| Formula | Case | Theory | Remark | Energy change on moving the solute from a substitutional site in bulk Cu to the most stable segregation site [eV] |
|---|---|---|---|---|
| Co segregated at the Σ9 (114)[1-10] symmetric tilt grain boundary in fcc Cu | one segregated atom for every 1.08 nm² of boundary | DFT (PBEsol) | the same calculation in r2SCAN missed its lab check | 0.09 |